Simulation summary

| compound | space group | theory | density [g/cc] | energy above the convex hull of competing phases [meV/atom] | cohesive energy [eV per atom] | N(E<sub>F</sub>) [per eV per atom] |
|---|---|---|---|---|---|---|
| SrCu<sub>4</sub>As<sub>2</sub> | R-3m, #166 | r2SCAN meta-GGA | 6.93 | 20 | 3.71 | 0.21 |